First-principles data

We ran HSEsol on La2ZnO4 (Pnma) and found that its theoretical minimum direct energy gap is 4.35 eV, its crystal density is 5.76 g/cm³ and its energy above the convex hull of competing phases is 43 meV atom⁻¹. When Ca2BeN2 (P21/c) is calculated with r²SCAN, the ΔHf is -1.04 eV/atom. When Sr15Cu8Ir8SbO48 (P1) is calculated with r²SCAN+U, the ΔHf is -1.84 eV/atom. When Zn3BeS4 (R3m) is calculated with r²SCAN (remark: no self-trapped carrier was found), the STH binding energy is 0.00 eV. When Co7Ni5 (Pmm2) is calculated with r²SCAN, the crystal density is 9.19 g/cm³, the energy above the convex hull of competing phases is 36 meV atom⁻¹, the crystal binding energy relative to isolated atoms is 4.68 eV/atom and the DOS(EF) is 0.97 per eV per atom. When Be on Al's site in KAlO2 (Pbca) is calculated with r²SCAN, against HSE06's band edges, the distance of the deepest charge transition level from the closer band edge is 2.23 eV, the acceptor level position above Ev is 2.23 eV, the classical carrier capture barrier ΔEb is 1.14 eV and the acceptor-related emission peak energy is 2.39 eV. When CaPd2Au3 (P6/mmm) is calculated with r²SCAN, the bulk elastic modulus is 121 GPa. When the (311) surface of L21 Fe2TiAl is calculated with r²SCAN, the E_vac − EF is 3.83 eV.